First-principles data

compound & case & theory & remark & reaction energy of the ligand's uptake [eV] \\
\hline
HfF4(100) & reaction Hf(THF)* + THF(g) → Hf(THF)2* at a top Hf atom (originally bonded to 6 F), 1.52 nm² cell & ωB97M-V//r²SCAN+rVV10 & not checked against measurements & -1.12 \\
anatase TiO$_{2}$(101) after fluorination to 10.3 F nm⁻² & reaction Ti(NMe2)2* + F* + HNMe2(g) → Ti(NMe2)3* + HF(g) at a top Ti atom (originally bonded to 4 O and 2 F), simulation cell with a 1.16 nm² cross-section parallel to the surface & RPBE//r²SCAN+rVV10 & not checked against measurements; a state may be metastable & 1.41 \\
clean NiO(100) & reaction NiCl2* + NH3(g) → NiCl2(NH3)* at a top Ni atom (originally bonded to 5 O), simulation cell with a 1.38 nm² cross-section parallel to the surface & rev-vdW-DF2//r²SCAN+rVV10 & not checked against measurements & -0.94 \\
surface-chlorinated monoclinic HfO$_{2}$(-111) (Cl coverage: 9.2 atoms/nm²) & reaction Hf* + Cl* + Hacnac(g) → Hf(acnac)* + HCl(g) (acnac = 4-iminopent-2-en-2-olate) at a top Hf atom (originally bonded to 4 O and 3 Cl), simulation cell with a 1.31 nm² cross-section parallel to the surface & RPBE//r²SCAN+rVV10 & not checked against measurements; includes the strain of a crowded layer; may include a rearrangement of the surface & -2.17 \\
MgF$_{2}$ (110) & reaction Mg(OCH3)* + F* + CH3OH(g) → Mg(OCH3)2* + HF(g) at a top Mg atom (originally bonded to 5 F), simulation cell with a 1.58 nm² cross-section parallel to the surface & RPBE//r²SCAN+rVV10 & not checked against measurements; a state may be metastable & 1.04 \\
fluorinated (111) surface of cubic bixbyite Y$_{2}$O$_{3}$, 3.1 F atoms/nm² & reaction Y(OCH3)2* + F* + CH3OH(g) → Y(OCH3)3* + HF(g) at a top Y atom (originally bonded to 3 O and 3 F), simulation cell with a 1.94 nm² cross-section parallel to the surface & r²SCAN+rVV10 & not checked against measurements & 0.59 \\
α-AlF3(01-12) at its sixfold site & reaction Al(CH3COO)* + F* + CH3COOH(g) → Al(CH3COO)2* + HF(g) at a top Al atom (originally bonded to 6 F), 1.92 nm² cell & r²SCAN+rVV10 & not checked against measurements; a state may be metastable & -0.42 \\
GaN(0001), with three Cl for every four top Ga atoms & reaction Ga(tfac)* + Cl* + Htfac(g) → Ga(tfac)2* + HCl(g) (tfac = trifluoroacetylacetonate) at a top Ga atom (originally bonded to 3 N and 2 Cl), 1.05 nm² cell & rev-vdW-DF2//r²SCAN+rVV10 & not checked against measurements; a state may be metastable; crowded by its periodic images; the polar slab has an unscreened field & 2.58 \\
HfO$_{2}$(-111) (monoclinic, fluorinated surface, 18.3 F/nm²) & reaction Hf(CH3CN)* + CH3CN(g) → Hf(CH3CN)2* at a top Hf atom (originally bonded to 6 F; already out on the surface, 6.3 Å from its lattice site), with surface reconstruction, 1.31 nm² surface cell & r²SCAN+rVV10 & not checked against measurements; the surface has many rebuilt forms, and lower ones may exist; the surface is metastable, as it has a lower form & -1.62 \\
LaCl$_{3}$ (10-10) & reaction La(N2H4)* + N2H4(g) → La(N2H4)2* at a top La atom (originally bonded to 8 Cl), simulation cell with a 1.96 nm² cross-section parallel to the surface & RPBE//r²SCAN+rVV10 & not checked against measurements; a state may be metastable & -0.18 \\
ZnF$_{2}$ (110) & reaction Zn(N2H4)* + N2H4(g) → Zn(N2H4)2* at a top Zn atom (originally bonded to 5 F), simulation cell with a 1.65 nm² cross-section parallel to the surface & RPBE//r²SCAN+rVV10 & not checked against measurements; a state may be metastable & -0.22 \\
CuCl(110) & reaction Cu* + dmpe(g) → Cu(dmpe)* (dmpe = 1,2-bis(dimethylphosphino)ethane) at a top Cu atom (originally bonded to 3 Cl), 1.60 nm² cell & rev-vdW-DF2//r²SCAN+rVV10 & not checked against measurements; the whole slab distorted, so it may not be the real surface & -2.30 \\
SnF$_{4}$ (001) & reaction Sn(C2H5)3* + F* + Zn(C2H5)2(g) → Sn(C2H5)4* + ZnF(C2H5)(g) at a top Sn atom (originally bonded to 6 F), simulation cell with a 1.65 nm² cross-section parallel to the surface & rev-vdW-DF2//r²SCAN+rVV10 & not checked against measurements; a ligand is more a radical than an anion; a state is an ion pair, not a neutral adsorbed molecule; a state may be metastable; its electronic state is in doubt & 1.03 \\
ScF$_{3}$(100) surface at a six-coordinate site & reaction ScBr2* + F* + SiBr4(g) → ScBr3* + SiFBr3(g) at a top Sc atom (originally bonded to 6 F), simulation cell with a 1.62 nm² cross-section parallel to the surface & r²SCAN+rVV10 & not checked against measurements; a state may be metastable & 0.10 \\
pristine bixbyite Sc$_{2}$O$_{3}$(111) surface & reaction Sc(acac)* + Hacac(g) → Sc(acac)2* + H* (on O) at a top Sc atom (originally bonded to 5 O), simulation cell with a 1.67 nm² cross-section parallel to the surface & RPBE//r²SCAN+rVV10 & not checked against measurements; a state may be metastable & 0.00 \\
(0001) surface of fluorinated α-Al$_{2}$O$_{3}$, 10.2 F atoms/nm² & reaction Al(CH3CN)* + CH3CN(g) → Al(CH3CN)2* at a top Al atom (originally bonded to 3 F and 3 O), with surface reconstruction, 1.37 nm² surface cell & rev-vdW-DF2//r²SCAN+rVV10 & not checked against measurements; a state may be metastable; the surface has many rebuilt forms, and lower ones may exist & -0.88 \\